Computed values

A random distribution of Nb on the Al sublattice of NiAl in Pm-3m (2.8 per 100 lattice sites, or 6% of the Al sites, begun with parallel moments, atoms at rest, averaged over directions) was studied in r2SCAN + Kubo-Greenwood on PBEsol geometries (remark: this functional tends to overestimate metals' moments), where its ρ_0↑ (↑ = spin parallel to the starting moments) equals 75 μΩ cm and its spin-down residual resistivity (spin antiparallel to the initial moments) equals 70 μΩ cm.